Computed values

| Crystal | Symmetry | Case | Functional | Remark | Result |
|---|---|---|---|---|---|
| HZO | Pc, No. 7 | Al on the Zr site paired with W on the Hf site, polar orthorhombic phase, Hf and Zr in alternate (001) planes, charge -1, spin 1, about C1 symmetry, nucleus: O with 1 W at 2.10 Å, 2 Zr at 2.15 to 2.27 Å and 1 Hf at 2.25 Å, 2.1 Å from the atom with the most spin | PBEsol on HSE06 geometries | - | Fermi contact hyperfine coupling a$_{iso}$ of ¹⁷O 1.63 MHz; anisotropic part b of the ¹⁷O hyperfine interaction (A∥ = a$_{iso}$ + 2b) 1.81 MHz; Voronoi atomic spin population ρ 0.066 electrons |
| m-zirconia | - | Cr on the Zr site, charge -2, spin 2, about C1 symmetry, nucleus: O with 3 Zr at 2.07 to 2.16 Å, 2.78 Å from the atom with the most spin | PBEsol on HSE06 geometries | - | Fermi contact hyperfine coupling a$_{iso}$ of ¹⁷O -4.95 MHz; anisotropic part b of the ¹⁷O hyperfine interaction (A∥ = a$_{iso}$ + 2b) -0.68 MHz; quadrupolar coupling constant χ of oxygen-17 -0.80 MHz; Voronoi atomic spin population ρ 0.025 electrons |
| corundum (alumina) | - | N on the O site paired with Zn on the Al site, charge +1, spin 1/2, about C1 symmetry, nucleus: O with 4 Al at 1.85 to 2.01 Å, 2.59 Å from the atom with the most spin | DD-PBE0 on HSE06 geometries | this charge is never the stable one | Fermi contact hyperfine coupling a$_{iso}$ of ¹⁷O -16.1 MHz; anisotropic part b of the ¹⁷O hyperfine interaction (A∥ = a$_{iso}$ + 2b) -7.34 MHz; quadrupolar coupling constant χ of oxygen-17 2.22 MHz; Voronoi atomic spin population ρ 0.040 electrons |
| zinc oxide | - | Na on the Zn site paired with an O vacancy, charge 0, spin 1/2, about Cs symmetry, nucleus: O with 4 Zn at 1.93 to 2.01 Å, 3.24 Å from the atom with the most spin, mean of 2 alike | hybrid DFT (HSE06) | this charge is never the stable one | Fermi contact hyperfine coupling a$_{iso}$ of ¹⁷O -23.1 MHz; anisotropic part b of the ¹⁷O hyperfine interaction (A∥ = a$_{iso}$ + 2b) -4.60 MHz; quadrupolar coupling constant χ of oxygen-17 -0.73 MHz; η$_{Q}$ 0.12; Voronoi atomic spin population ρ 0.030 electrons; N$_{s}$↑ − N$_{s}$↓ in the atom's PAW sphere 0.003 electrons |
| ferroelectric orthorhombic hafnium oxide | - | Ti on the Hf site paired with a native O interstitial, charge +1, spin 1/2, about C1 symmetry, nucleus: O with 1 Ti at 2.04 Å and 2 Hf at 2.04 to 2.17 Å, 2.43 Å from the atom with the most spin | PBEsol on HSE06 geometries | this charge is never the stable one; the electron may be partly the host's own | Fermi contact hyperfine coupling a$_{iso}$ of ¹⁷O -2.31 MHz; anisotropic part b of the ¹⁷O hyperfine interaction (A∥ = a$_{iso}$ + 2b) -7.57 MHz; Voronoi atomic spin population ρ 0.048 electrons |
| C-type yttrium oxide | - | Hf on the Y site, charge 0, spin 1/2, on the Y site with 6 O at a mean 2.28 Å, about C1 symmetry, nucleus: O with 1 Hf at 2.06 Å and 3 Y at 2.30 to 2.37 Å, 2.37 Å from the atom with the most spin | hybrid DFT (HSE06) | - | Fermi contact hyperfine coupling a$_{iso}$ of ¹⁷O -16.9 MHz; anisotropic part b of the ¹⁷O hyperfine interaction (A∥ = a$_{iso}$ + 2b) -2.72 MHz; quadrupolar coupling constant χ of oxygen-17 -0.94 MHz; η$_{Q}$ 0.50; Voronoi atomic spin population ρ 0.060 electrons; N$_{s}$↑ − N$_{s}$↓ in the atom's PAW sphere 0.002 electrons |
| alpha-quartz SiO2 | P3221 | Hf on Si's site next to N on O's site, charge +2, spin 1/2, about C1 symmetry, nucleus: O with 1 Si at 1.63 Å and 1 Hf at 1.91 Å, 2.74 Å from the atom with the most spin | PBEsol on HSE06 geometries | - | Fermi contact hyperfine coupling a$_{iso}$ of ¹⁷O -5.55 MHz; anisotropic part b of the ¹⁷O hyperfine interaction (A∥ = a$_{iso}$ + 2b) -4.25 MHz; quadrupolar coupling constant χ of oxygen-17 -2.76 MHz; Voronoi atomic spin population ρ 0.028 electrons |
| magnesium oxide | - | Tc on the Mg site, charge +2, spin 3/2, about Oh symmetry, nucleus: O with 1 Tc at 2.02 Å and 5 Mg at 2.15 to 2.24 Å, 2.02 Å from the atom with the most spin, mean of 6 alike | r²SCAN on HSE06 geometries | in a test radical the isotropic part was over 25% off the all-electron value | Fermi contact hyperfine coupling a$_{iso}$ of ¹⁷O -4.59 MHz; anisotropic part b of the ¹⁷O hyperfine interaction (A∥ = a$_{iso}$ + 2b) 2.92 MHz |
| monoclinic gallium oxide | - | Ca on the Ga site paired with a native Ga interstitial, charge +1, spin 1/2, on the Ga site with 6 O at a mean 2.00 Å, about C1 symmetry, nucleus: O with 3 Ga at 1.86 to 1.99 Å, 2.96 Å from the atom with the most spin | DD-PBE0 on HSE06 geometries | this charge is never the stable one | Fermi contact hyperfine coupling a$_{iso}$ of ¹⁷O -87.8 MHz; anisotropic part b of the ¹⁷O hyperfine interaction (A∥ = a$_{iso}$ + 2b) -13.6 MHz; quadrupolar coupling constant χ of oxygen-17 5.76 MHz; Voronoi atomic spin population ρ 0.088 electrons |
| wurtzite AlN | P63mc | Hf on Al's site next to O on N's site, charge +1, spin 1/2, about C1 symmetry, nucleus: O with 3 Al at 1.86 to 2.02 Å and 1 Hf at 2.13 Å, part of the defect, 2.13 Å from the atom with the most spin | r²SCAN on HSE06 geometries | in a test radical the isotropic part was over 25% off the all-electron value | Fermi contact hyperfine coupling a$_{iso}$ of ¹⁷O -76.7 MHz; anisotropic part b of the ¹⁷O hyperfine interaction (A∥ = a$_{iso}$ + 2b) -10.2 MHz |
| rutile titanium dioxide | P4$_{2}$/mnm, No. 136 | Ni on the Ti site, charge +2, spin 1, about Cs symmetry, nucleus: O with 1 Ni at 1.86 Å and 2 Ti at 2.20 to 2.22 Å, with the most spin, mean of 2 alike | r²SCAN on HSE06 geometries | a lower, rearranged state exists; the ground state is unsure; in a test radical the isotropic part was over 25% off the all-electron value | Fermi contact hyperfine coupling a$_{iso}$ of ¹⁷O -49.2 MHz; anisotropic part b of the ¹⁷O hyperfine interaction (A∥ = a$_{iso}$ + 2b) -59.0 MHz |
| hexagonal lanthanum oxide | P-3m1, No. 164 | Si on the La site paired with an O vacancy, charge +2, spin 1/2, on the O site with 6 La at a mean 2.73 Å, about Cs symmetry, nucleus: O with 4 La at 2.35 to 2.45 Å, 2.35 Å from the atom with the most spin | DD-PBE0 on HSE06 geometries | - | Fermi contact hyperfine coupling a$_{iso}$ of ¹⁷O -6.48 MHz; anisotropic part b of the ¹⁷O hyperfine interaction (A∥ = a$_{iso}$ + 2b) -0.93 MHz; quadrupolar coupling constant χ of oxygen-17 -0.77 MHz; Voronoi atomic spin population ρ 0.008 electrons |